Calculated properties

| Compound | Case | Functional | Remark | Result |
|---|---|---|---|---|
| F⁻ attack on a Sc(OH)$_{2}$(H$_{2}$O)-OSc(OH)$_{2}$(H$_{2}$O) cluster representing Sc$_{2}$O$_{3}$ with Sc–O bond rupture in aqueous medium | 3 extra explicit H2O, [etchant] = 1 M, incoming ligand coordinates to the metal first | ωB97M-V/SMD//B3LYP-D4 | this method missed its lab check; the metal has fewer neighbors than in many solids, so may react far more easily than its film; the metal may hold too few waters; ωB97M-V's barriers on metals are below measured ones; forms with a further bridge, which can be much lower, were left out | Gibbs energy barrier at 25 °C (largest rise from the reactants or any minimum reached first) 47.6 kJ/mol; log10 of the Eyring rate per bond in s⁻¹ (25 °C, 1 mol/L of etchant) 4.4 |
| β-Si$_{3}$N$_{4}$(0001) terminated with 6.0 NH$_{2}$/nm² and 6.0 NH/nm² | etch step (*N)2(*NH)SiF + CH2F2(g) → (*N)2SiF2 + *NH(CH2F) (CH2F2 breaking the Si-N back bond (to *NH)), A = 1.50 nm² per surface cell | rev-vdW-DF2//r2SCAN+rVV10 | r2SCAN+rVV10 missed its lab check on barriers; other bonds change too | reverse barrier 1.79 eV |
| the reaction MoO(OH)I2* + H* → MoOI2* + H2O* on Mo(110) | - | harmonic transition-state theory on optB88-vdW//rev-vdW-DF2 | the same calculation in rev-vdW-DF2 missed its lab check on barriers; only an estimate, as no saddle converged; further bonds break past the saddle | log10 of the forward rate constant in s⁻¹ (200 °C, per site at unit coverages) -2.5; log10 of the forward rate constant in s⁻¹ (300 °C, per site at unit coverages) 0.3; log10 of the forward rate constant in s⁻¹ (400 °C, per site at unit coverages) 2.2; log10 of the backward rate constant in s⁻¹ (300 °C, per site at unit coverages) 10.5 |
| InGaZnO$_{4}$ in the amorphous phase | O atom (bonded to 2 Ga and 1 Zn; 3.46 Å from the defect) at an O vacancy (charge 0; the missing O was bonded to 1 Ga and 2 Zn; nearest metals Zn at 1.6 Å, Ga at 1.7 Å, Zn at 1.8 Å, Zn at 2.7 Å and Zn at 3.3 Å) | DFT-r2SCAN | not checked against measurements; a learned potential made the glass; with the core hole its sign may differ | initial-state O 1s binding-energy shift (relative to its element's mean in the defect-free film) 0.18 eV; initial-state O 1s binding-energy shift (relative to the same atom without the defect) 0.07 eV |
| 2 QL α-In$_{2}$Se$_{3}$ film (AcBbA BcCaB from bottom to top, four-coordinate sides face to face) | P = 4 GPa along the layer normal, ABC notation starting at the bottom, uppercase for anion sites | HSE06 on r2SCAN+rVV10 geometries | not checked against measurements; a layer's own planes slip at some shifts, so it may keep its form only by symmetry | mean electrostatic potential at the upper layer's atoms minus the lower's 1.4 mV |
| Fe in place of Li at the 180° domain wall on (11-20) in R3c LiNbO3 | the Y wall, charge +2, defect at (0.25, 0.25, 0.25) of the non-polar parent's rhombohedral cell, one defect per 82 Å² of wall | LDA on r2SCAN+rVV10 geometries | not checked against measurements; uncorrected for its images' field, which can attract the wall | binding energy to the wall (positive if they attract) 0.028 eV; size of its energy difference between the two domains 0.002 eV |
| IrH(PF$_{3}$)$_{4}$ on the mixed aluminum/iridium-terminated IrAl (110) surface | - | detailed balance with unit sticking on optB88-vdW//rev-vdW-DF2 | the same calculation in rev-vdW-DF2 missed its lab check on binding energies | log10 of the desorption rate constant in s⁻¹ (200 °C) 10.1; log10 of the desorption rate constant in s⁻¹ (300 °C) 11.4; log10 of the desorption rate constant in s⁻¹ (400 °C) 12.2 |
| reaction [Ni(H$_{2}$O)$_{6}$]²⁺ + C$_{2}$F$_{3}$O$_{2}$⁻ ⇌ [Ni(C$_{2}$F$_{3}$O$_{2}$)(H$_{2}$O)$_{5}$]⁺ + H$_{2}$O in aqueous solution | ligand, in any protonation state: trifluoroacetate | PBE0-D3(BJ)/SMD//B3LYP-D4 with no outer waters | the same calculation in ωB97M-V/SMD missed its lab check; the method's mean absolute error on like measurements is 8.8 log units | log10 of the binding constant at 25 °C 3.8 |
| fluorinated α-Al$_{2}$O$_{3}$ (0001) surface with an F coverage of 15.3 nm⁻² | ligand transfer F* + TiCl4 → Cl* + TiFCl3, which hands Cl to a top Al atom (originally bonded to 3 O and 3 F), A = 1.37 nm² per surface cell | RPBE//r2SCAN+rVV10 | r2SCAN+rVV10 missed its lab check on barriers; a surface atom is also pulled from its site | activation barrier (from the adsorbed state) 3.01 eV; transition-state energy (relative to the separated reactants) 3.20 eV; reverse barrier (from the adsorbed products) 0.97 eV |
| gas-phase reaction Al(CH3CH(CH2)CH3)2(CH3) → Al(CH3CH(CH2)CH3)(CH3) + CH3CH(CH2)CH3 | - | r2SCAN-D4//PBE0-D3(BJ) | not checked against measurements | reaction enthalpy at 298 K 299.1 kJ/mol |
| the gas-phase dissociation Si2Br6 → SiBr3 + SiBr3 | parent molecule: hexabromodisilane | ωB97M-V//ωB97X-D3(BJ) | not checked against measurements | bond dissociation energy at 0 K 3.18 eV |
| gas-phase dissociative ionization e⁻ + Ru(cod)(CO)3 → Ru(cod)(CO)2⁺ + CO + 2 e⁻ | cod: 1,5-cyclooctadiene | r2SCAN-D4//ωB97X-D3(BJ) | not checked against measurements | thermochemical threshold energy at 0 K 8.08 eV |
| amorphous In-Zn oxide (In:Zn = 5:1) | O atom (bonded to 5 In at 2.18 to 2.58 Å), defect-free, quenched sample 1 | LAK on r2SCAN geometries | such values missed their lab check; a learned potential made the glass | quadrupole coupling C_Q of ¹⁷O -1.69 MHz |
| m-ZrO$_{2}$($\bar{1}$11) hydroxylated with 4.5 bridging OH nm⁻² | bis(2,4-dimethylpentadienyl)ruthenium adsorbed, 1.33 nm² slab cell, gas phase at 10 Pa | transition-state theory on optB88-vdW//r2SCAN+rVV10 | not checked against measurements | log10 of the equilibrium fractional coverage by the intact molecule, ignoring reactions (250 °C) -3.4 |
| methylated amorphous SiO2 (a model of SiOCH), with 2.8 Si-CH3 and 1.4 OH per nm² | reaction O-H* + Ru(cymene)(chd) → O-Ru(chd)(cymene·H)* (Ru(cymene)(chd) = (1,3-cyclohexadiene)(p-cymene)ruthenium) at a full inhibitor layer of (dimethylamino)trimethylsilane (bound by SiMe3(NMe2) + H* → SiC3H9* + C2H7N; 0.7 per nm²), 1.45 nm² cell, gas at 10 Pa | transition-state theory on HSE06-D3(BJ)//r2SCAN+rVV10 | not checked against measurements; an unconfirmed saddle; one patch of a glass that a learned potential made; the product can fall back, so it assumes a further step that takes 1 s; the slab may have a lower form; with estimated vibrations | log10 of the net rate per site in s⁻¹, ignoring competing reactions (150 °C) -25.3; log10 of the net rate per site in s⁻¹, ignoring competing reactions (250 °C) -23.6; log10 of the net rate per site in s⁻¹, ignoring competing reactions (350 °C) -22.4 |
| Si(110) surface with its remaining dangling bonds terminated by H | reaction CH3* + H* → CH4(g) (recombinative desorption) at two top atoms that surface each other across a trough (Ge-CH3 and Ge-H), lateral cell area of 1.25 nm² | transition-state theory on r2SCAN+rVV10 | this method missed its lab check on barriers; a state with two lone dangling bonds may have a lower, spin-polarized form | log10 of the rate constant of crossing the barrier in s⁻¹ (from the start of the path, 400 °C) -4.3; log10 of the rate constant of crossing the barrier in s⁻¹ (from the start of the path, 600 °C) -0.3; log10 of the rate constant of crossing the barrier in s⁻¹ (from the start of the path, 800 °C) 2.2; log10 of the rate constant of crossing the barrier in s⁻¹ (from the start of the path, 1000 °C) 3.9 |